Calculated properties

Formula; Space group; System; Method; Remark; Result
Zn4SeS3; P-43m; zirconium dopant on a zinc site, alloy with an ordered atomic arrangement; r2SCAN with HSE06 band edges; such peaks were too low in GaN; free-to-bound emission peak (radiative hole capture, initial q = +1) 1.25 eV
As dangling bond backed by one each of As, Ga and In, with an Br atom added, near the interface of Al2O3 on As-terminated In0.5Ga0.5As(001); -; depth 0.9 Å in the In0.5Ga0.5As, upper As-terminated (001) face against Al2O3, interface 1; HSE06; "one site in one model; the site was built around H, so may be tight; a lower structure may be missing; the passivant also bonds to other atoms; not checked against measurements"; "passivation energy referenced to molecular Br2 (negative = exothermic, EF at mid-gap of In0.5Ga0.5As) -0.77 eV; reaction energy for defect + HBr → passivated defect + 1/2 H2 (negative if exothermic), Fermi level at midgap of In0.5Ga0.5As -0.23 eV"
monoclinic Ga2O3; -; calcium dopant on a gallium site paired with a beryllium dopant on a gallium site, charge state 0, at two Ga sites coordinated by 4 O at 1.84–1.87 Å and 6 O at 1.94–2.08 Å, respectively; r²SCAN; such values missed their lab check, which had only other elements; "Ga 2p EB(defective) − EB(pristine) in the initial-state picture for an atom 2.6 Å from the defect centre -0.27 eV; Ga 2p EB(defective) − EB(pristine) in the initial-state picture for an atom 3.1 Å from the defect centre 0.25 eV; Ga 2p EB(defective) − EB(pristine) in the initial-state picture for an atom 4.0 Å from the defect centre 0.45 eV; Ga 2p EB(defective) − EB(pristine) in the initial-state picture for an atom 4.2 Å from the defect centre -0.11 eV; Ga 2p EB(defective) − EB(pristine) in the initial-state picture for an atom 4.3 Å from the defect centre 0.53 eV"
β-SiC; -; iron dopant on a silicon site, 3C polytype, charge 0, spin 2, about C3v symmetry, nucleus: C with 3 Si at 1.86 to 1.89 Å and 1 Fe at 1.97 Å, 1.97 Å from the atom with the most spin, mean of 3 alike; DD-PBE0 on HSE06 geometries; may be spin-contaminated; "A_iso(¹³C) 3.69 MHz; ¹³C anisotropic hyperfine parameter b (A∥ = a + 2b) 3.53 MHz; net unpaired spin inside the atomic Voronoi polyhedron 0.132 electrons"
amorphous In-Zn oxide (In:Zn = 1:5); -; "O atom (bonded to 2 In and 2 Zn; 2.67 Å from the defect) at an O vacancy holding one H (charge -1; as H on metal; the missing O was bonded to 1 In and 3 Zn; nearest metals Zn at 1.7 Å, Zn at 1.9 Å, In at 2.1 Å, Zn at 2.6 Å and Zn at 2.9 Å)"; HSE06 on r2SCAN geometries; "such values missed their lab check; a learned potential made the glass; it may ionize in a larger cell; metals trap two of the electrons, and in HSE06 such forms are almost never as stable as charge +1"; C_Q(¹⁷O) 3.49 MHz
HfZrO4; Cmmm; manganese interstitial defect, Δμi = 0 for all elements, relative to the elemental phases; r2SCAN with HSE06 band edges; "a lower state may be missing; not checked against measurements"; "defect formation enthalpy with the Fermi energy at midgap 0.02 eV; q minimizing the formation energy E_f(q) at EF = Eg/2 above the VBM 3 e"
CH3CH2O on the (110) surface of molybdenum precovered with 10.7 oxygen atoms per nm²; -; slab cell with a surface area of 1.12 nm²; rev-vdW-DF2; the layer has a lower arrangement that the search missed; "q_ads (Bader) -0.44 e; ΔΦ_ads -0.67 eV; highest-frequency harmonic mode of the adsorbate 3052 cm⁻¹"
O vacancy near the interface of nitrided SiO2 on Si0.75Ge0.25(110) strained to Si; -; 3.4 Å inside amorphous SiO2 from interface 1, site coordinated by 2 Si, Fermi level at the valence band maximum of Si0.75Ge0.25, relative to O2 molecules; r²SCAN; "one site in one model; not checked against measurements"; "formation energy of the +2 charge state 8.21 eV; formation energy of the +1 charge state 7.70 eV; formation energy of the 0 charge state 5.67 eV"
bare NiAl(110); -; ordered monolayer of the phosphonic acid C12H27O3P (R-PO(OH)2 → RPO3* + H2, R = dodecyl); optB88-vdW on rev-vdW-DF2 geometries; "this kind of calculation missed its lab check; at one density or more, the molecules pull a cation off the surface, and may etch it"; grafting density that minimizes the energy per molecule (candidates 3.46 and 4.33) 3.46 molecules/nm²
Σ35 (513)[11-2] symmetric tilt grain boundary in fcc Cu; -; extension normal to the interface at 0 K, in-plane cell vectors frozen, 40-site bicrystal, minimum width 4.4 Å, interfaces 12 Å apart, 450 eV kinetic energy cutoff, strain relative to the solute-free bicrystal length, tensile stress positive; RPBE; -; "tensile stress at 18% strain 13.5 GPa; tensile stress at 19.5% strain 13.9 GPa; tensile stress at 20.25% strain 14.0 GPa"
amorphous In-Ga-Zn oxide (In:Ga:Zn = 4:2:3); -; "O atom (neighbours Ga at 1.91 Å (which has 4 O), Zn at 2.00 Å (3 O), In at 2.13 Å (5 O); 2.35 Å from the defect) at an O vacancy with one H 3.7 Å away (charge -1; as H on metal; the missing O was bonded to 1 In, 1 Ga and 2 Zn; the metals nearest to the vacant site are Zn at 1.6 Å, In at 2.0 Å, In at 2.2 Å, Zn at 2.3 Å and Ga at 3.0 Å)"; LAK ΔSCF on r2SCAN geometries; "not checked against measurements; a learned potential made the glass; it may ionize in a larger cell; metals trap two of the electrons, and in HSE06 such forms are almost never as stable as charge +1; without the cell's charged background, about 0.2 eV higher per unit of positive charge"; ΔEB(O 1s) with respect to the pristine-film O average -0.39 eV
wurtzite GaN; P63mc; F on N's site next to S on N's site, charge +1, atom: Ga with 2 N at 1.96 Å, 1 S at 2.38 Å, 1 F at 2.41 Å and 1 Ga at 2.49 Å, 2.4 Å from the defect; HSE06 ΔSCF on r2SCAN geometries; such values missed their lab check, which had only other elements; binding-energy shift of the Ga 2p photoemission peak from its position in the defect-free material 0.17 eV
formation of atomic Cu and SiCl3I from CuI and SiCl3 by gas-phase abstraction; -; -; PBE0-D3(BJ)//ωB97X-D3(BJ); the same calculation in ωB97M-V missed its lab check on transition metals' reaction enthalpies; enthalpy of reaction at 298 K -32.3 kJ/mol
amorphous In2O3; -; "O atom (bonded to 4 In; 2.77 Å from the defect) at interstitial H (charge -1; as H on metal; nearest metals In at 1.7 Å, In at 2.2 Å, In at 2.6 Å, In at 2.8 Å and In at 2.9 Å)"; r²SCAN; "not checked against measurements; a learned potential made the glass; usually not the lowest form at this charge; without the cell's charged background, about 0.2 eV higher per unit of positive charge; with the core hole its sign may differ"; "ΔEB(O 1s, initial state) with respect to the pristine-film O average 0.20 eV; ΔEB(O 1s, initial state) with respect to the same site in the defect-free cell -0.16 eV"
atomic Ir adsorbed on Al/Ir-terminated IrAl(110) precovered with 5.9 AlCl per nm²; -; slab cell with a surface area of 1.02 nm²; RPBE//rev-vdW-DF2; "the same calculation in rev-vdW-DF2 missed its lab check on clean surfaces; an adsorbed state may be short-lived"; "E_form relative to bulk Ir -0.50 eV; coverage-induced change in adsorption energy from the clean surface (positive if weaker) -2.03 eV"
Ni2Si; Pnma; interstitial Cl, most stable site, Cl next to 4 Ni and 2 Si, Cl taken from HCl with release of H2; r2SCAN+rVV10 on rescaled r2SCAN geometries; "not checked against measurements; the small cell strains the interstitial, raising its energy"; "solution energy without ZPE correction 6.90 eV; dissolution energy with r2SCAN zero-point correction 6.90 eV"
Ru(0001), with a quarter layer of O in hcp hollows (2×2); -; "band of the rock of CH3 bonded to Si (mixed with the antisymmetric Si-C stretch of CH3 bonded to Si; the 3rd highest in wavenumber of 3 such; 3 modes per cell) at the reacting site after the step SiMe3(NMe2) → SiMe3* + NMe2*, 1.0 nm² per periodic cell"; r2SCAN+rVV10; "such values missed their lab check in r2SCAN+rVV10; the product may have lower forms"; "ω_harm (intensity-weighted mean) 680 cm⁻¹; ω_harm (D in place of H) 532 cm⁻¹"
amorphous In-Ga-Zn oxide (In:Ga:Zn = 4:1:1); -; "O atom (bonded to 4 In; 3.92 Å from the defect) at an O vacancy with one H 3.7 Å away (charge -1; as H on metal; the missing O was bonded to 4 In; the metals nearest to the vacant site are Ga at 1.7 Å, In at 1.7 Å, In at 1.8 Å, In at 3.2 Å and Zn at 3.6 Å)"; r²SCAN; "not checked against measurements; a learned potential made the glass; it may ionize in a larger cell; metals trap two of the electrons, and in HSE06 such forms are almost never as stable as charge +1; without the cell's charged background, about 0.2 eV higher per unit of positive charge; with the core hole its sign may differ"; "ΔEB(O 1s, initial state) with respect to the pristine-film O average 0.25 eV; ΔEB(O 1s, initial state) with respect to the same site in the defect-free cell 0.17 eV"
Me-amd adsorbed on Si-terminated NiSi2(111) precovered with 5.2 CH3 per nm²; -; 1.15 nm² cell, Me-amd: N,N'-dimethylacetamidinate; r2SCAN+rVV10//rev-vdW-DF2; the same calculation in rev-vdW-DF2 missed its lab check on clean surfaces; "formation energy w.r.t. CH4(g) + NH3(g) + H2(g) 3.90 eV; coverage-induced change in adsorption energy from the clean surface (positive if weaker) 0.42 eV"
adsorption structure of HCHO on bare, non-hydroxylated m-ZrO2(-111); -; 0.75 intact molecules per nm²; r2SCAN+rVV10; a bond of the surface opens; energy of adsorption, negative when adsorption is favorable -1.84 eV
aqueous cleavage of the Si-Si bond of SiH2-SiH2 in the ring SiH2(SiH2)5 (a cluster model of amorphous silicon) by F⁻; -; 3 extra explicit H2O, [etchant] = 1 M, associative alternative to the lowest pathway found; ωB97M-V/C-PCM//B3LYP-D4; "this method missed its lab check; rough, as a constrained structure stands in for a saddle"; ΔG‡ at 25 °C (maximum rise in G from the reactants or any prior minimum) 88.3 kJ/mol
substitutional Ru (for Sc) at the Al3Sc/wurtzite-AlN (111)/(000-1) coincidence interface, AlN N-terminated; -; most compressed Sc site, solute density 1/1.16 nm⁻², coincidence cell 4:13, twist 13.9°, ε(AlN) = 3.2%, 3.2%; r²SCAN; "not checked against measurements; an idealized interface, with no sites tried inside the AlN"; E_seg relative to a substitutional site in bulk Al3Sc (negative if bound) -0.56 eV
amorphous Al2O3 surface at a coverage of 7.2 F atoms per nm²; -; "F atom (bonded to C; F-C 1.30 Å; one of 4 alike) of intact adsorbed hexafluorobutadiene, surface coverage 0.90 nm⁻²"; r2SCAN ΔSCF on r2SCAN+rVV10 geometries; "not checked against measurements; one small patch, and a learned potential made the glass; the surface is metastable, as it has a lower form"; "F 1s core-electron binding-energy shift relative to molecular C4F6 in the gas phase, F bound to C at 1.31 Å 0.07 eV; initial-state part of the F 1s shift (relative to F bonded to C in gaseous C4F6, F-C 1.31 Å) 0.93 eV; final-state (screening) part of the F 1s shift (relative to F bonded to C in gaseous C4F6, F-C 1.31 Å) -0.86 eV"
conversion of surface-bound cyclo[CCCH2CH2CCHCH2CH] to cyclo[CCCH2CH2CCCH2CH] by O adatoms, with OH* as co-product, on Ir(100); -; -; optB88-vdW//rev-vdW-DF2; the same calculation in rev-vdW-DF2 missed its lab check; ETS − EIS, with the reactants adsorbed separately as the initial state 1.28 eV